DFT results

| Compound | Space group | System | Method | Result |
|---|---|---|---|---|
| monoclinic HfZrTi<sub>2</sub>Si<sub>4</sub> | Pm | - | SevenNet-l3i5 (machine-learned potential) | minimum optical phonon frequency ω<sub>min</sub> at the Γ point (imaginary modes negative) 117.1 cm-1 |
| w-boron nitride | P6<sub>3</sub>mc | +1% biaxial strain in the (10-10) plane | DFT-PBE | minimum optical phonon frequency ω<sub>min</sub> at the Γ point (imaginary modes negative) 469.1 cm-1 |
| Sn2Bi2Te5 | Cm | - | PET-MAD-S 1.6 (machine-learned potential) | minimum optical phonon frequency ω<sub>min</sub> at the Γ point (imaginary modes negative) 10.88 cm-1 |
| RbVCl3 | P63/mmc | +2.25% biaxial strain in the (0001) plane | DFT (LDA) | minimum optical phonon frequency ω<sub>min</sub> at the Γ point (imaginary modes negative) 32.45 cm-1 |
| trigonal MgZnO<sub>2</sub> | P3m1 | -1% biaxial strain in the (0001) plane | DFT-PBE | minimum optical phonon frequency ω<sub>min</sub> at the Γ point (imaginary modes negative) 127.1 cm-1; mean clamped-ion dielectric constant 3.744; n<sub>avg</sub> (long-wavelength limit, mean over directions) 1.935 |
| trigonal YLu<sub>2</sub>F<sub>9</sub> | P-3m1 | - | DFT-PBEsol | minimum optical phonon frequency ω<sub>min</sub> at the Γ point (imaginary modes negative) 32.08 cm-1; mean clamped-ion dielectric constant 2.415 |
| rhombohedral AlNbN<sub>2</sub> | R-3m | - | MACE-MPA-0 (machine-learned potential) | minimum optical phonon frequency ω<sub>min</sub> at the Γ point (imaginary modes negative) 146.7 cm-1 |
| carbon | - | 2D sheet, +2.4% uniaxial strain in its plane, at right angles to a shortest lattice vector | SCC-DFTB+LJ (tight binding) | minimum optical phonon frequency ω<sub>min</sub> at the Γ point (imaginary modes negative) 793.5 cm-1 |
| hexagonal Ni<sub>2</sub>PAs | P-6m2 | +2% biaxial strain in the (0001) plane | DFT (LDA) | minimum optical phonon frequency ω<sub>min</sub> at the Γ point (imaginary modes negative) 93.54 cm-1 |
| orthorhombic Ca<sub>2</sub>BiTaO<sub>6</sub> | Pmm2 | - | revPBE | minimum optical phonon frequency ω<sub>min</sub> at the Γ point (imaginary modes negative) -138.8 cm-1 |
| tetragonal In<sub>5</sub>NAs<sub>4</sub> | I-4m2 | - | GFN1-xTB (tight binding) | minimum optical phonon frequency ω<sub>min</sub> at the Γ point (imaginary modes negative) -25.78 cm-1 |
| trigonal Al<sub>3</sub>SbAs<sub>2</sub> | P3m1 | -4.5% biaxial strain in the (0001) plane | MACE-MPA-0 (machine-learned potential) | minimum optical phonon frequency ω<sub>min</sub> at the Γ point (imaginary modes negative) 55.78 cm-1 |